Task: estimate the a mean-field microkinetic model on optB88-vdW//rev-vdW-DF2 (worse than guessing on published processes) result for thermal ALD of Ni2Si on Ni-terminated δ-Ni2Si(100) (axes b < a < c) from Ni(iPr-dad)2, then SiH2Cl2 (doses: 10 Pa for 2 s then 100 Pa for 10 s, with 5 s purges, iPr-dad: 1,4-diisopropyl-1,4-diazabutadiene) (remark: this model missed its lab check; growth from the precursor alone may be false; the model has no sink for the precursor's carbon, so any that stays limits growth; some by-products' volatility is assumed; unlimited, CVD-like growth from an endless supply of gas, off the film's composition, with solid C favoured).
Answer: net Ni deposition per ALD cycle at 400 °C 250 atoms/nm² and net Si deposition per ALD cycle at 400 °C 510 atoms/nm²

Task: estimate the a mean-field microkinetic model on RPBE//rev-vdW-DF2 (worse than guessing on published processes) result for thermal ALD of NiSi on Ni/Si-terminated NiSi(111) from Ni(Me-amd)2, then SiH4, then H2 (doses: 10 Pa for 2 s then 100 Pa for 10 s then 100 Pa for 10 s, with 5 s purges, Me-amd: N,N'-dimethylacetamidinate) (remark: this model missed its lab check; growth from the precursor alone may be false; the precursor already loosens a ligand as it lands; the model has no sink for the precursor's carbon, so any that stays limits growth; no growth of NiSi, with solid Si3N4 favoured; that may be false, as this functional puts deposition too far uphill; not yet steady).
Answer: net Ni deposition per ALD cycle at 100 °C 0.012 atoms/nm² and net Si deposition per ALD cycle at 100 °C 0.00 atoms/nm²

Q: What does a mean-field microkinetic model on optB88-vdW//rev-vdW-DF2 (worse than guessing on published processes) give for the NiSi<sub>2</sub> film grown by thermal ALD from sequential Ni(CO)<sub>4</sub> and SiH<sub>4</sub> exposures, in that order, on Si-terminated NiSi<sub>2</sub>(111) (doses: 10 Pa for 2 s then 100 Pa for 10 s, with 5 s purges) (remark: this model missed its lab check; growth from the precursor alone may be false; the model has no sink for the precursor's carbon, so any that stays limits growth; saturation is unsure, as dense layers rebuild the surface; unlimited, CVD-like growth from an endless supply of gas, off the film's composition)?
A: The net Ni deposition per ALD cycle at 200 °C is 0.19 atoms/nm², the net Si deposition per ALD cycle at 200 °C is 0.069 atoms/nm², the net Ni deposition per ALD cycle at 300 °C is 2.8 atoms/nm², the net Si deposition per ALD cycle at 300 °C is 1.1 atoms/nm², the net Ni deposition per ALD cycle at 400 °C is 5.8 atoms/nm² and the net Si deposition per ALD cycle at 400 °C is 5.8 atoms/nm².